Computed values

r²SCAN predicts that an O atom (bonded to 1 Ga and 2 Zn; 2.98 Å from the defect) at an O vacancy holding one H (charge -1; as H on metal; the missing O was bonded to 2 Ga and 1 Zn; nearest metals Ga at 1.7 Å, Ga at 1.8 Å, Zn at 3.1 Å, Zn at 3.3 Å and In at 3.4 Å) in low-density non-crystalline InGaZnO4 (mass density 5.24 g/cm³) (remark: such values missed their lab check; a learned potential made the glass; metals trap two of the electrons, and in HSE06 such forms are almost never as stable as charge +1) has a ¹⁷O quadrupole coupling constant (C_Q) of 4.66 MHz and an electric-field-gradient (EFG) asymmetry η of 0.50.